DFT results

According to harmonic transition-state theory on rev-vdW-DF2, the loss of one Cl atom from adsorbed RhCl(PF₃) to the Rh(111) surface, leaving Rh(PF₃)* and Cl* (remark: this method missed its lab check on barriers) has a decadic logarithm of the forward rate coefficient in s⁻¹ at 200 °C of 8.7, a decadic logarithm of the forward rate coefficient in s⁻¹ at 300 °C of 9.4, a decadic logarithm of the forward rate coefficient in s⁻¹ at 400 °C of 9.9 and a log10 of the backward rate constant in site⁻¹ s⁻¹ at 300 °C and unit coverages of 11.6.
At the RPBE-D3//r2SCAN+rVV10 level, AsEt3 adsorbed on hydroxylated α-Al2O3(0001), with 15.3 bridging OH per nm² (molecular adsorbate, areal density 0.73 nm⁻²) (remark: not checked against measurements) shows an E_slab+ads − E_slab − E_ads,free of -0.75 eV.
According to r2SCAN+rVV10, one Ar atom in a-Al₃O₃N (at rest in the lowest-energy site of one cell, centered 2.48 Å from the nearest atom of the pristine glass, shortest contact Ar–O 2.71 Å) (remark: a learned potential made the glass) has a harmonic wavenumber ν̃ of the highest-frequency guest mode in a rigid glass matrix of 240 1/cm, a 2nd largest harmonic wavenumber of the guest species with the host immobilized of 180 1/cm and a guest harm. vib. freq. (3rd highest, glass fixed) of 100 1/cm.
At the HISS level, a Ge dangling bond (backed by two Ge and one O) near the interface of GeO2 on Ge(001) (0.9 Å into the Ge from interface 1, total charge +1, reaction: Ge-H + H in a bond of the channel → bare Ge + H2) (remark: one path at one site in one model; more than one step, with one saddle converged; not checked against measurements) shows a forward reaction barrier of 1.41 eV and an energy of the transition state relative to the final state of 1.30 eV.
At the transition-state theory with Eckart tunneling on ωB97M-V//ωB97X-D3(BJ) level, the gas-phase abstraction Ni(tmeda)Cl2 + H → Ni(CH3N(CH3)CH2CHN(CH3)CH3)Cl2 + H2 (tmeda: tetramethylethylenediamine) (remark: not checked against measurements; spin-contaminated) shows a log10 of the high-pressure-limit rate constant (cm³ molecule⁻¹ s⁻¹) at 100 °C of -20.0, a log10 of the high-pressure-limit rate constant (cm³ molecule⁻¹ s⁻¹) at 200 °C of -17.9, a log10 of the high-pressure-limit rate constant (cm³ molecule⁻¹ s⁻¹) at 300 °C of -16.5 and a log10 of the high-pressure-limit rate constant (cm³ molecule⁻¹ s⁻¹) at 400 °C of -15.5.
At the harmonic transition-state theory on rev-vdW-DF2 level, the dissociation of adsorbed SiI₃OH into adsorbed SiI₃ and OH on the Si-terminated (112) surface of tetragonal MoSi₂ (remark: this method missed its lab check on barriers; only an estimate, as no saddle converged; further bonds break past the saddle) shows a decadic logarithm of the forward rate coefficient in s⁻¹ at 200 °C of 12.2, a decadic logarithm of the forward rate coefficient in s⁻¹ at 300 °C of 12.3, a decadic logarithm of the forward rate coefficient in s⁻¹ at 400 °C of 12.5, a log10 of the backward rate constant in site⁻¹ s⁻¹ at 300 °C and unit coverages of 0.9 and a log10 of the reactive sticking coefficient at 300 °C of 0.0.
According to r2SCAN, Mg-doped ZnO (P63mc, 1.39% of Zn sites substituted, 5.9×10²⁰ cm⁻³) (periodic dopants in the neutral charge state, lattice vectors of the r2SCAN-relaxed undoped host) (remark: not checked against measurements) has a mean linear strain ε_lin if the fixed-cell constraint were released of -0.005 %, a relative change in lattice parameter c on relaxing the cell of -0.029 %, a lattice strain perpendicular to the c axis upon cell relaxation of 0.007 %, a relative change in lattice parameter per unit dopant concentration of -0.09 Å^3 and a calculated band gap change due to dopant-induced lattice strain alone of 0.001 eV.
According to optB88-vdW//rev-vdW-DF2, Hf/N-terminated HfN(100) with adsorbed CH₃N(CH₃)NH (remark: the same calculation in rev-vdW-DF2 missed its lab check; the program warned about an electronic state) has a reaction energy to form it from the gases CH₄, NH₃ and H₂ of 1.27 eV.